First-principles data

1. Cd₄ZnSe₅ (Imm2, #44): GGA-PBE B0 47 GPa
2. wurtzite GaSb (P63mc), on the lattice of AlSb: GGA-PBE B0 44 GPa [experimental value: unstrained GaSb (F-43m): bulk modulus = 56.43 GPa]
3. NaMgBi (P4/nmm, #129): AM05 B0 24 GPa
4. cubic ZrN: revPBE B0 242 GPa [experimental value: bulk modulus = 249 GPa (cubic rocksalt)]
5. LuH₂ (Fm3̄m, #225), on the lattice of LaH2: GGA-PBEsol B0 15 GPa
6. Mg₄S₃Te (P3m1, #156): MACE-MPA-0 (machine-learned potential) B0 47 GPa
7. Ta₂Cu (P4/mmm, #123): SevenNet-l3i5 (machine-learned potential) (remark: doubtful: it relaxed to a cell whose proportions differ from the given one's by over 8%) B0 182 GPa
8. Ba₂ZrSnO₆ (P4/mmm, #123): rigid-ion Morse (force field) B0 167 GPa